Computed values

ωB97X-D3(BJ) gives gaseous IrCp(NMe3)⁻ (doublet, rearranged, anion of: (cyclopentadienyl)(trimethylamine)iridium) a d_min(Ir–C) of 2.172 Å and a d(Ir–N) of 2.155 Å.
ωB97M-V/SMD//B3LYP-D4 gives the third intermediate in the aqueous cleavage of the Si-O bond of Si(OSiH3)F2-OSiH3 (a cluster model of SiO2) by water (helped by acetic acid) (3 further explicit waters, etchant at 1 mol/L, associative path; at this point: adduct) a Wiberg bond order (WBO) of the silicon–oxygen bond to the leaving group of 0.38, a central Si atomic charge (IAO) of 1.97 e and a leaving-oxygen IAO charge of -0.85 e.